{"formula": "InP", "sg": "F-43m", "case": "Ti on In's site at the In core of the 30° Shockley partial, Burgers vector 1/6⟨112⟩, line along ⟨110⟩, glide plane (111), core structure: glide set, with its core atoms paired along the line, one defect per 16.7 Å of line", "xc": "r²SCAN", "d_NN(Ti), bulk, q = 0 [Å]": 2.46, "q_Löwdin(Ti), bulk, defect charge 0 [e]": 0.94, "Hirshfeld magnetic moment of Ti in the bulk in charge state 0 [μB]": 0.85, "V_rel in bulk (charge state 0) [Å3]": -6.0}
{"formula": "one Ti interstitial in porous carbon-doped oxide (SiCOH) with a methyl-to-Si ratio of 2/3", "case": "charge state q = +2, lowest-energy site per supercell, averaged over supercells", "xc": "r²SCAN", "remark": "this method missed its lab check; the glass is a bond-switching model", "NN distance around Ti [Å]": 2.19}